Computed values

orthorhombic NiGe (Pnma), (100) surface, 10.6 Å film by PBE -> electronic density of states near the Fermi level (within about 0.2 eV) 0.437 states/eV per atom
monoclinic Hf2 S6 Zr1 (C2/m) by PET-OMAD-S+D3(BJ) (machine-learned potential) -> compression modulus 50 GPa
trigonal C1 Si1 (P3m1), N substitutional on C (N(C)) (site 3 of 5), on 1 of 20 sublattice sites by PBE -> lattice parameter a 3.096 Å, c 12.65 Å, average nearest-neighbor distance at the 4-coordinate dopant site 1.934 Å, relative change in volume per atom -0.542 %
MgBe3O4 (P3m1), (11-20) surface, 7.2 Å film by SevenNet-l3i5 (machine-learned potential) -> surface energy γ 0.54 J m-2
orthorhombic Ca1 Pd1 Zn4 (Cmmm) by PBE -> ρ 6.333 g/cc, average distance from each atom to its closest neighbor 2.713 Å, lattice parameter a 5.340 Å, cell parameter along the b axis 9.404 Å, c 4.261 Å, mean Pd–neighbor distance (6 nearest neighbors) 2.661 Å
monoclinic Si4 Ti1 V1 (C2), Zr substitutional on Ti (Zr(Ti)), on 1 of 6 sublattice sites by PET-OMat-S (machine-learned potential) -> energy of substitution 0.07 eV
BaPd2As2 (P2/m) by PBEsol -> electronic density of states near the Fermi level (within about 0.4 eV) 0.443 states/eV per atom
(110) tetragonal Ni1 Pt1 Si2 surface (P4mm), t_film = 4.6 Å by LDA -> work function φ 5.21 eV